ωB97M-V/SMD//B3LYP-D4 predicts that the aqueous cleavage of the Zr-N bond of ZrF3-NHZr(OH)3 (a cluster model of the oxidised surface of a nitride of Zr) by F⁻ (3 further explicit waters, etchant at 1 mol/L, a path on which the metal first binds the new group) (remark: this method missed its lab check; the metal has fewer neighbors than in many solids, so may react far more easily than its film; the metal may hold too few waters; ωB97M-V's barriers on metals are below measured ones; forms with a further bridge, which can be much lower, were left out) has a log10(k_Eyring/s⁻¹) per bond at 25 °C with 1 mol/L etchant of -0.6.